DFT results

- non-crystalline SiO₂ with 4.1 surface OH groups per square nanometer, MoCl5 adsorbed on a full inhibitor layer of tris(dimethylamino)(methyl)silane (bound by SiMe(NMe2)3 + H* → SiC5H15N2* + C2H7N; 1.4 per nm²), supercell area of 1.45 nm²: rev-vdW-DF2//r2SCAN+rVV10 (remark: not checked against measurements; one patch of a glass that a learned potential made; the adsorbed precursor is ionized, so this holds only at about one per cell; the slab has a lower form) molecular adsorption energy (negative if bound) -0.71 eV
- a-Si₃N₄ slab terminated by NH₂ (4.3 nm⁻²) and NH (4.3 nm⁻²), Si3H8 adsorbed, supercell area of 1.16 nm²: HSE06-D3(BJ)//r2SCAN+rVV10 (remark: not checked against measurements; one patch of a glass that a learned potential made; the slab has a lower form) molecular adsorption energy (negative if bound) -0.80 eV